ZrNiSi2 (space group Pmn21), uniaxial [001] strain of -1.5% by PBE -> maximum first-shell Ni–neighbour separation r_max 2.589 angstrom, average transverse strain 0.404 %